First-principles data

MACE-MPA-0 (machine-learned potential) run on VCu₃ in Pm3̄m, #221 finished: bulk modulus = 124 GPa
PBEsol run on KBaSrO₆At in F4̄3m, #216 (remark: doubtful) finished: hole mass (harmonic mean over directions) = 1.964 m_e
MACE-MPA-0 (machine-learned potential) run on Au₂CdGeS₃Te in Cm, #8 finished: bulk modulus = 20 GPa
r2SCAN run on Pd₆In₂SnSb in P6̄m2, #187 finished: formation energy = -0.43 eV per atom
PBEsol run on Sc2IrCo in P4/mmm, P4/mmm order with 67% unlike pairs finished: magnetic moment = 0.06 μB per atom
PBEsol run on Ir2Cu in P2/m finished: formation energy = 0.17 eV per atom
r2SCAN run on ZnCdHg₄S₂Se₄ in Cm, #8, +3% biaxial strain in the (100) plane finished: energy relative to the unstrained cell = 11.20 meV/atom, mean in-plane stress, positive in tension = 2.220 GPa
PBEsol run on KTaO₃ in Pm3̄m, #221, -2% biaxial strain in the (110) plane finished: energy relative to the unstrained cell = 13.86 meV/atom, mean in-plane stress, positive in tension = -8.814 GPa
HSE06 run on Pd₆AuCu₂Sn₃ in Pmmm, #47 finished: computed band gap = 0.00 eV
SevenNet-0+D3(BJ) (machine-learned potential) run on C2H9N4O4As in Cc finished: formation energy = -0.67 eV per atom
PET-MAD-S 1.6 (machine-learned potential) run on Y2P in P4/nmm finished: shear modulus (Hill average) = 48.50 GPa, Young's modulus (Hill average) = 118.2 GPa, elastic constant C11 = 115.4 GPa, elastic constant C12 = 47.55 GPa, elastic constant C13 = 35.61 GPa, elastic constant C33 = 165.1 GPa
vdW-DF-cx run on C₆H₂₂Br₄N₂Sn in P1̄, #2, at 1 GPa finished: computed band gap = 4.09 eV
PBEsol run on MnBPb in P2₁/m, #11, spins parallel finished: lattice constant a = 5.349 Å, lattice constant b = 3.017 Å, lattice constant c = 5.880 Å, density = 9.800 g/cm³, mean distance to the nearest neighbour = 2.197 Å
PBEsol run on Ti₁₃Fe₃ in Amm2, #38 (remark: doubtful: the cells may differ in a second way, such as a distortion that only some of them made, so their differences needn't come from the stated change) finished: mean distance to the nearest neighbour = 2.562 Å, lattice constant a = 8.372 Å, lattice constant b = 6.502 Å, lattice constant c = 8.781 Å, mean distance from the Ti site to its 12 nearest neighbours = 2.807 Å
PBEsol run on Au₃Ni₄ in C2/m, #12 finished: formation energy = 0.10 eV per atom
r2SCAN+D3(BJ) run on C₇H₈N₄Te in P2₁, #4 finished: volume = 11.0 Å³ per atom
PBEsol run on NiZr₄N₅ in I4/m, #87 finished: density of states within about 0.2 eV of the Fermi level = 0.457 states/eV per atom, spin polarisation near the Fermi level = -43.48 %, largest spin moment on one atom = 0.952 μB
r2SCAN+D3(BJ) run on InScCl6 in C2 finished: volume = 26.1 Å³ per atom
r2SCAN+rVV10 run on BaCaO2 in P4/mmm finished: volume = 17.8 Å³ per atom
PBEsol run on Co₃Ir₂Si₅ in C2/m, #12, +0.8% uniaxial strain along [100] finished: volume = 11.9 Å³ per atom
HSE06 run on In2VF6 in C2/m, spins alternating (010) planes finished: computed band gap = 0.48 eV
r2SCAN run on HfOS in P2₁3, #198, -3% uniaxial strain along [001] finished: lowest optical phonon at the zone centre (negative if imaginary) = 104.9 cm⁻¹, mean electronic relative permittivity = 6.580, long-wavelength refractive index (mean over directions) = 2.565
PBEsol run on CdZn4Se3Te2 in Cm, +1.6% biaxial strain in the (001) plane finished: computed smallest direct gap = 0.708 eV
MS0 run on OsPt6Ni in P4/mmm finished: magnetic moment = 0.15 μB per atom